{"formula": "a-InGaZnO₄ (low density, 5.24 g/cc)", "case": "O atom (bonded to 3 In and 1 Ga at 1.86 to 2.36 Å), melt-quench model no. 5, without defects", "xc": "r²SCAN", "remark": "such values missed their lab check; a learned potential made the glass", "¹⁷O C_Q [MHz]": 2.29, "EFG asymmetry parameter η": 0.76}